Calculated properties

CoSi2(111) (bare, Si-Co-Si termination), surface Co atom (bonded to 7 Si, and to Al of the adsorbate; 0.6 Å below the adsorbate-free surface's top heavy atom) beside intact adsorbed AlMe2Cl, adsorbate coverage of 0.91 per nm² by PBEsol ΔSCF on r2SCAN+rVV10 geometries (remark: its lab check passed, but had no case like this; at best metastable, as a reacted form is lower) -> XPS chemical shift of Co 2p3/2 from the substrate component -0.01 eV
adsorbate-free Co (0001) facet, surface Co atom (bonded to 9 Co, and to S of the adsorbate; 0.1 Å above the adsorbate-free surface's top heavy atom; one of 2 alike) beside the adsorbed product of the step EtSH → SEt* + H* (EtSH dissociates at a bond to H), adsorbate coverage of 1.19 per nm² by r2SCAN ΔSCF on r2SCAN+rVV10 geometries (remark: its lab check passed, but had no case like this; the product may have lower forms; about the mean of a spin-split line) -> XPS chemical shift of Co 2p3/2 from the substrate component -0.11 eV, initial-state Co 2p3/2 chemical shift referenced to the substrate signal -0.17 eV, final-state term of ΔEB(Co 2p3/2) relative to the substrate peak 0.06 eV